DFT results

Q: What does ωB97X-D3(BJ) give for gaseous MoH2Cl3⁺ (triplet, rearranged, cation of: trichlorodihydridomolybdenum)?
A: The shortest Mo-H distance is 1.919 Å and the shortest Mo-Cl distance is 2.177 Å.

Task: estimate the ωB97X-D3(BJ) result for gaseous MoH6 (name: molybdenum hexahydride).
Answer: shortest Mo-H distance (center to ligand) 1.626 Å, longest Mo-H distance (center to ligand) 1.683 Å, smallest H-Mo-H angle 61 degrees and largest H-Mo-H angle 117 degrees